First-principles data

formula	symmetry	case	functional	result
NbNiAs	Pnma	(210) surface, no spin	DFT-r2SCAN	specific surface energy 1.5 J m-2
La$_{13}$Ga$_{2}$	P$\bar{1}$	-	DFT-r2SCAN	shear modulus μ 12 GPa; E-modulus 32 GPa
BaCaTi$_{2}$O$_{6}$	I4mm	-	DFT-r2SCAN	crystallographic density D$_{x}$ 4.92 g/cm³; ΔE vs. competing phases 46 meV per atom; cohesive energy per atom 6.43 eV atom⁻¹
hexagonal ZrO	P$\bar{6}$2m	-	r2SCAN, with faces that a learned potential relaxed and DFT didn't	formation energy of a 5 nm nanoparticle from MLIP-relaxed slabs (no DFT relaxation) -2.706 eV atom⁻¹
RbPrZnSe$_{3}$	Cmcm	-	DFT-r2SCAN	crystallographic density D$_{x}$ 4.74 g/cm³; ΔE vs. competing phases 13 meV per atom
Zn$_{2}$Al$_{2}$S$_{5}$	P2$_{1}$	-	DFT-HSE06	calculated band gap 4.2 eV
MgPd$_{2}$	Pnma	-	DFT-r2SCAN	bulk modulus 128 GPa
SrPdGa$_{3}$	Cmcm	(111) surface	DFT-r2SCAN	workfunction 2.7 eV